Calculated properties

cubic Si (space group Fd-3m, cubic), Co interstitial at the interstitial-type Frank partial dislocation, Burgers vector 1/3⟨111⟩, line along ⟨110⟩, fault plane (111), core structure: 5/7 ring, with every atom fourfold, one defect per 15.4 Å of line; HSE06 on r²SCAN geometries (remark: the same calculation in r2SCAN missed its lab check); binding energy to the dislocation (positive if they attract, Fermi level 0.19 eV above the valence band) 0.17 eV; binding energy to the dislocation (positive if they attract, Fermi level 0.8 eV above the valence band) 0.48 eV
hexagonal SiC (space group P6_3mc, hexagonal), arsenic replacing silicon at the carbon-core 90° Shockley partial basal dislocation, 4H polytype, Burgers vector 1/3⟨1-100⟩, line along ⟨11-20⟩, glide plane (0001), core structure: glide set, with the double-period reconstruction, one defect per 12.3 Å of line; r2SCAN (remark: this method missed its lab check in Si); binding energy to the dislocation (positive if they attract, charge +1) 0.29 eV
GaAs (space group F-43m), interstitial Zn at the Ga core of the 90° Shockley partial, Burgers vector 1/6⟨112⟩, line along ⟨110⟩, glide plane (111), core structure: glide set, with the double-period reconstruction, one defect per 16.0 Å of line; HSE06 on r²SCAN geometries (remark: the same calculation in r2SCAN missed its lab check in Si; includes the potential of a charged line, which depends on the cell); binding energy to the dislocation (positive if they attract, charge +2) 1.46 eV
Mo (space group Im-3m), Nb on Mo's site at the 1/2⟨111⟩ 71° mixed dislocation, Burgers vector 1/2⟨111⟩, line along ⟨111⟩, glide plane (110), one defect per 8.1 Å of line; PBEsol (remark: the same calculation in r2SCAN missed its lab check in other metals); binding energy to the dislocation (positive if they attract) 0.23 eV